Calculated properties

## cleavage of the Ge-O bond in the Ge model cluster GeH(GeH$_{3}$)$_{2}$-OH by aqueous H$_{3}$PO$_{4}$, 3 further explicit waters, etchant at 1 mol/L, associative path
r2SCAN-D4/SMD//B3LYP-D4 results
remark: this method missed its lab check; no saddle was found, so a constrained structure stands in for it
ΔG‡(TS1) vs. separated reactants (Ge–O formation, 25 °C): 49.4 kJ/mol
ΔG of TS2 vs. separated reactants (Ge–O cleavage, 25 °C): 20.0 kJ/mol

## 4-layer stack of H-MoTe2 in AbA CaC AcA CaC stacking, sites lettered from the bottom, anions in capitals
HSE06 on r2SCAN+rVV10 geometries results
remark: not checked against measurements
E$_{VBM}$(Γ) − E$_{vac}$ (top side): -5.136 eV
fraction of the VBM state localized on layer 1 from the bottom: 10 %
fraction of the VBM state localized on layer 2 from the bottom: 40 %
fraction of the VBM state localized on layer 3 from the bottom: 40 %
fraction of the VBM state localized on layer 4 from the bottom: 9 %
conduction band edge at a fraction 0.60 of the path from Γ to K with respect to the vacuum level above the slab: -3.814 eV

## α-cristobalite SiO2(101) with 4.9 single silanols per nm², band of the O-H stretch of OH bonded to Hf and Si (one mode per cell) at the reacting site after the step O-HfCl3* + NH3 → O-HfCl2(NH2)* + HCl (earlier: HfCl4 binds at O-H and loses Cl as HCl), 1.6 nm² cell
rev-vdW-DF2 results
remark: the product may have lower forms
d$_{avg}$ of the bonds involved in the stretching mode: 0.982 angstrom

## MoOCl$_{4}$ + CH$_{3}$OH → Mo(CH$_{3}$O)(OH)Cl$_{4}$ (addition, gas phase)
transition-state theory with Eckart tunneling on CCSD(T)//ωB97X-D3(BJ) (ωB97X-V for some structures) results
remark: not checked against measurements; may be far slower at low pressure; its basis overbinds saddles with such heavy atoms, so the barrier is probably too low
log10(k$_{∞}$/cm³ molecule⁻¹ s⁻¹) at 100 °C: -28.1
log10(k$_{∞}$/cm³ molecule⁻¹ s⁻¹) at 200 °C: -25.3
log10(k$_{∞}$/cm³ molecule⁻¹ s⁻¹) at 300 °C: -23.4
log10(k$_{∞}$/cm³ molecule⁻¹ s⁻¹) at 400 °C: -22.0

## clean Pt(111), one impact of a neutral 6.8 eV Xe atom, incident at 30° from the normal, on a line that passes 1.75 Å from Pt at the top and 1.50 Å from Pt at the top, slab at 0 K, at the moment of the greatest force on the projectile
RPBE on r2SCAN geometries results
remark: not checked against measurements; one trajectory, not a mean
potential energy relative to the slab at rest and the projectile at infinity: 3.33 eV

## Si(100)-(2×1):Cl with one Cl on each dimer atom, etch step Cl(g) → Cl (on the site's own Si), with the surface's Ge-Si (the named bond) parted (the first reaction of Cl• near the Si-Ge back bond of (*Ge)(*Si)SiCl2; once the site has reacted with 1 Cl2; Ge in place of one of the site's Si neighbours), 1.18 nm² cell
rev-vdW-DF2//r2SCAN+rVV10 results
remark: r2SCAN+rVV10 missed its lab check on barriers; another bond may react more easily; includes the strain of a crowded layer; semilocal DFT tends to lower or remove radicals' barriers; the path was followed in a higher electronic state; the saddle may be that of another motion; without the halogen atom's spin-orbit coupling
E$_{TS}$ relative to the separated reactants: -0.52 eV

## P-doped silica glass (PSG, atomic P/Si = 1/8, Si$_{32}$P$_{4}$O$_{74}$ supercell), reaction Si-O + NH3 → Si-NH2 + H-O of one molecule with one Si-O bond, at one 1.65 Å bond picked for a low transition state, with the attacked Si bonded to 4 O, and the leaving O to 1 P and 1 Si at an angle of 153° to the bond
r2SCAN+rVV10 results
remark: the glass is a bond-switching model
zero-point vibrational energy correction for the pre-reactive complex with respect to the separated molecule and glass: 0.16 eV
ΔE$_{ZPE}$ for the reaction (starting from the free gas and the empty glass): 0.09 eV

## gaseous tris(N,N'-diisopropylformamidinato)indium (In(iPr-fmd)3), In atom (bonded to 6 N), isolated molecule
PBEsol ΔSCF on r2SCAN+rVV10 geometries results
remark: its lab check passed, but lacked some of these elements
core-level shift (CLS) of In 3d5/2 relative to indium coordinated by 3 C in a free trimethylindium molecule: -1.38 eV

## wurtzite ZnO [P63mc], Mn on Zn's site, charge +2, spin 3/2, about Cs symmetry, nucleus: Mn with 4 O at 1.77 to 1.82 Å, part of the defect and with the most spin
DD-PBE0 on HSE06 geometries results
remark: not checked against measurements
nuclear quadrupole coupling constant of ⁵⁵Mn: 72.4 MHz

## a free-standing (011) film of 8 cation layers cut from polar orthorhombic (Pca21) ZrO2, polar axis c, with 5 H2O taken up on each face per 38 Å² cell
r2SCAN+rVV10 results
remark: not checked against measurements; some molecules are loosely bound and turn easily; sensitive to the arrangement of H; the k-mesh can miss a band edge
ionization potential E$_{vac}$ − E$_{VBM}$ at the positively polarized surface: 4.60 eV
IP on the negative side of the polarization: 6.67 eV
EA (positive polar face): 1.44 eV
electron affinity E$_{vac}$ − E$_{C}$ on the side with negative bound polarization charge: 3.51 eV
computed bandgap energy (counting any surface states): 3.15 eV

## 4H-SiC [P6$_{3}$mc], complex of substitutional Ti on the Si site and the H interstitial, 4H polytype, charge +1, Cs symmetry, local vibrational mode: the highest of 2, mainly a stretch of C-H
r2SCAN results
remark: rough, as the stretch pulls hard on its neighbours
harmonic frequency ω: 3257 1/cm
harmonic frequency with the defect's H replaced by D: 2372 1/cm
harmonic wavenumber for ¹²C → ¹³C isotopic substitution at a site 1.08 Å from the H atom of the defect: 3250 1/cm

## pair of neutral Zn and In atoms in vacuum, lowest electronic state found, positive if the In end is positive
scalar-relativistic r2SCAN results
dipole moment at a separation of 0.7 Å: -1.75 D
dipole moment at a separation of 0.8 Å: -0.94 D
dipole moment at a separation of 0.9 Å: -0.44 D
dipole moment at a separation of 1 Å: -0.40 D
dipole moment at a separation of 1.1 Å: -0.07 D
dipole moment at a separation of 1.2 Å: 0.07 D

## AlSb [F-43m], Sb vacancy at the intrinsic (111) stacking fault, charge +1
r2SCAN (VASP) results
remark: not checked against measurements; the reference site may not be converged; a lower structure may be missing; uncertain by about 0.005 eV from the potential step across the fault
dopant segregation energy at the site closest to the fault plane, taken from the side of the polar fault with the lower dopant energy, negative values meaning segregation is favored: -0.068 eV
dopant segregation energy at the most favorable site near the fault, taken from the side of the polar fault with the lower dopant energy, negative values meaning segregation is favored: -0.092 eV

## gaseous CrO⁻, sextet, anion of: chromium monoxide
ωB97M-V//ωB97X-D3(BJ) results
remark: a ground state's spin is unsure
electronic energy gap (quartet minus sextet): -0.02 eV

## gaseous HO2⁺, triplet, cation of: hydroperoxyl radical
ωB97X-D3(BJ) results
Hirshfeld fragment charge q(OH): 0.60 e
q$_{Hirshfeld}$ of the O atom not bonded to H: 0.40 e
Hirshfeld spin on the OH unit: 0.69
spin population (Hirshfeld) on the O atom with no O–H bond: 1.31

## NiAl [Pm-3m], Al vacancy
RPBE + dilute-defect thermodynamics results
remark: not checked against measurements
low-temperature effective formation energy at exact stoichiometry: 1.55 eV

## gaseous Re(O)H, name: hydridooxorhenium
ωB97M-V//ωB97X-D3(BJ) results
proportion of Re 6s character in the extra electron's orbital in the optimised anion structure: 52 %
proportion of Re 5d character in the extra electron's orbital in the optimised anion structure: 35 %
proportion of O 2p character in the extra electron's orbital in the optimised anion structure: 4 %
fraction of the excess-electron orbital not spanned by the occupied free-atom shells at the anion equilibrium geometry: 7 %
r.m.s. radius of the attached electron's orbital in the geometry-optimised anion: 1.9 angstrom

## Mo(110) with half a monolayer of O adsorbed at three-fold hollows in a (2×1) pattern, surface Mo atom (bonded to O and 10 Mo, and to Cl of the adsorbate; 1.1 Å below the adsorbate-free surface's top heavy atom; one of 4 alike) beside reacted TaCl5 (split into Cl4Ta (on Mo and O) and Cl (on Mo)), coverage 0.89 per nm²
PBEsol ΔSCF on r2SCAN+rVV10 geometries results
remark: its lab check passed, but had no case like this; other products may be lower
Mo 3d5/2 core-level binding energy relative to E$_{F}$ (calibrated against one experimental peak): 228.05 eV
ΔE$_{B}$(Mo 3d5/2) relative to the substrate line: 0.15 eV

## initially bare Ge(100), with buckled dimers (p(2×2)), after adsorbing 3.1 H per nm², 1.28 nm² cell
rev-vdW-DF2//r2SCAN+rVV10 results
remark: r2SCAN+rVV10 missed its lab check on level shifts
E$_{vac}$(modified) − E$_{vac}$(unmodified), each relative to the potential deep in the slab: 0.01 eV

## bare α-Al2O3(0001), N atom (bonded to 2 C and Hf, and to Al of the surface; one of 3 alike) of intact adsorbed Hf(NEtMe)4, coverage 0.73 per nm²
PBEsol ΔSCF on r2SCAN+rVV10 geometries results
remark: not checked against measurements
ΔBE(N 1s) relative to N bonded to 2 C and 1 Hf in Hf(NEtMe)4(g): 0.68 eV

## pyridine adsorbed on bare Cu2O(111), coverage 0.81 per nm², intact
r2SCAN+rVV10 results
surface deformation energy: 0.49 eV
ΔE$_{def}$ of the adsorbate: 0.03 eV
interaction energy of adsorbate and substrate frozen in their adsorbed geometries: -2.34 eV
E$_{ads}$,nl (nonlocal dispersion part of the adsorption energy): -0.31 eV

## HfSi$_{2}$ [Cmcm], Cl interstitial
PBEsol results
remark: not checked against measurements; a host atom left its site as it relaxed
formation energy relative to the most stable Cl site in the extreme Hf-rich limit, where a native defect has zero formation energy: 3.72 eV
formation energy relative to the most stable Cl site in the extreme Si-rich limit, where a native defect has zero formation energy: 2.49 eV
defect formation energy relative to the lowest-energy Cl site, with chemical potentials halfway between their extremes: 3.11 eV

## low-density non-crystalline InGaZnO$_{4}$ (mass density 4.75 g/cm³), In atom (bonded to 5 O; 2.65 Å from the defect) at an O vacancy holding two H (charge 0; as two H on metals; the missing O was bonded to 1 Ga and 2 Zn; nearest metals Ga at 1.8 Å, Zn at 2.0 Å, Zn at 2.8 Å, In at 2.9 Å and Ga at 3.7 Å)
r2SCAN results
remark: not checked against measurements; a learned potential made the glass; with the core hole its sign may differ
ΔE$_{B}$(In 1s, initial state) with respect to the pristine-film In average: 0.13 eV
initial-state ΔBE(In 1s) vs. the same atom without the defect: 0.06 eV

## one niobium atom on an unsupported, defect-free monolayer of 1T-PtSe$_{2}$
r2SCAN+rVV10 results
remark: not checked against measurements; may not be converged
penetration barrier through the sheet from the landing site: 1.13 eV

## gaseous NbH3, name: niobium trihydride
ωB97M-V//ωB97X-D3(BJ) results
remark: a structure keeps a stray imaginary mode
GS spin multiplicity: 3

## amorphous ternary oxide containing indium and gallium in a mole ratio of 1 to 1, Ga atom (bonded to 4 O at 1.85 to 1.89 Å), defect-free, quenched sample 3
r2SCAN with semicore states results
remark: such values missed their lab check; a learned potential made the glass
⁷¹Ga C_Q: 11.4 MHz

## bare Cu(111), reaction HfCp(NMe2)3 → C11H22HfN3* + H* (by C-H scission; HfCp(NMe2)3 = (cyclopentadienyl)tris(dimethylamido)hafnium) at a full inhibitor layer of methanethiol (bound by MeSH → CH3S* + ½ H2; 6.1 per nm²), 1.48 nm² cell, gas at 10 Pa
transition-state theory on optB88-vdW//r2SCAN+rVV10 results
remark: not checked against measurements; other bonds change too; the inhibitors move aside, over an unknown barrier; with estimated vibrations
log10 of the reverse rate constant in s⁻¹ at 250 °C: 4.3

## amorphous Si$_{3}$N$_{4}$ film surface with NH$_{2}$ and NH site densities of 4.3 and 4.3 nm⁻², respectively, imidazole adsorbed, 1.16 nm² cell
ωB97M-V//r2SCAN+rVV10 results
remark: not checked against measurements; one patch of a glass that a learned potential made; the slab has a lower form
adsorption energy for molecular (undissociated) adsorption, negative if favourable: -0.96 eV

## rutile TiO2, (001) film strained 25% of the way to the lattice of RhO2, space group P42/mnm, the ideal rutile cell's axes a ≤ b
PBEsol results
remark: the same calculation in PBEsol on the r2SCAN+rVV10 structure missed its lab check
optical dielectric constant ε$_{opt}$ (E ∥ a): 7.42
b-axis optical permittivity: 7.42
ε^∞_cc: 8.81

## Sb substituting for Si at the Σ9 (221)[1-10] symmetric tilt grain boundary in fluorite CoSi2, one solute atom per 1.27 nm²
r2SCAN results
remark: not checked against measurements
Rice-Wang embrittlement energy per solute atom, signed negative for embrittlers and positive for cohesion enhancers, solute at its lowest-energy site on either fracture surface: -1.69 eV
change in work of separation per unit area (solute at its most stable site on either fracture surface): -0.21 J m⁻²
free-surface segregation energy ΔE$_{seg}$^FS in CoSi$_{2}$, relative to the solute on a substitutional bulk site, for the most stable site on either fracture surface (negative = segregation favored): -2.31 eV

## LuSi [Cmcm], randomly placed Si vacancies, 6.2 per 100 lattice sites, or 12% of the Si sites
PBEsol results
crystal density: 8.52 g cm⁻³
volumetric strain with respect to the ideal crystal with an equal number of sites (error bar of at least 0.5 percentage points): -0.8 %

## HfPtAl [P-62c], r2SCAN structure
LAK results
G/A (ballistic) across (0001): 0.361 ×10¹⁵ S/m²
G/A (ballistic) across (10-10): 0.185 ×10¹⁵ S/m²
G/A (ballistic) across (11-20): 0.187 ×10¹⁵ S/m²
G/A (ballistic) across (10-11): 0.292 ×10¹⁵ S/m²